Simulation summary

Formula & System & Method & Remark & Energy of the transition state less that on the clean surface, both relative to the gas [eV] \\
\hline
*IrF$_{6}$ → *IrF$_{5}$ + *F on Ir(211) predosed with hydrogen to 5.5 atoms nm⁻² & surface cell area 1.09 nm² & optB88-vdW//rev-vdW-DF2 & the same calculation in rev-vdW-DF2 missed its lab check on clean surfaces' barriers; it binds differently on the clean surface & 1.14 \\